Computed values

trigonal Nb3V2C2N3 (space group No. 156), Zr atom occupying a Nb lattice site (site 1 of 3), site fraction 1/12; PBEsol; energy of substitution 0.53 eV
Ca2Ir2Ni (space group Immm); r2SCAN+rVV10; electronic density of states near the Fermi level (within about 0.2 eV) 0.497 states/eV per atom
AgIn3P2Te2 (space group P-4m2), Pb substituting for In (next to 2 P and 2 Te), 1 in 12; SOGGA (remark: doubtful: it includes the strain energy of another functional's geometry); energy of substitution 1.10 eV
monoclinic Sr6AuN (space group No. 12); HISS; electronic density of states near the Fermi level (within about 0.4 eV) 0.604 states/eV per atom
monoclinic BeP2 (space group No. 15), Al atom occupying a Be lattice site (site 1 of 2), site fraction 1/8; MGGAC; calculated width of the largest electronic gap close to E_F 1.506 eV; calculated ε(lowest unoccupied) − ε(highest occupied) 0.000 eV
Ga4Se3Te3 (space group Cm); PBEsol; calculated E_gap 0.63 eV
orthorhombic Hf2Cu3Ga (space group No. 69); PBEsol; electronic density of states near the Fermi level (within about 0.4 eV) 0.651 states/eV per atom
tetragonal TaZn8(100) slab (space group No. 139), 12.3 Å thick film; PBEsol; electronic density of states near the Fermi level (within about 0.2 eV) 0.375 states/eV per atom
rhombohedral LaCrO3, Pb atom occupying a La lattice site, site fraction 1/8; r2SCAN; length of lattice vector a 5.520 Å; c-axis length 13.30 Å; mean dopant–neighbour distance over the 9 closest atoms 2.727 Å; change in cell volume per atom -0.391 %
trigonal NiPt7Sn8 (space group No. 164); r2SCAN (remark: doubtful); electronic density of states near the Fermi level (within about 0.4 eV) 0.332 states/eV per atom
CoFCl, neutral Co monovacancy in a sheet, calculated in a cell of 36 atoms; TASK; net spin magnetization integrated over the cell 35 μB; largest local spin magnetic moment μ_spin 2.822 μB
monoclinic Cs5H4Br(100) slab (space group No. 12), 13.2 Å thick film; r2SCAN; surface energy σ 0.18 J m⁻²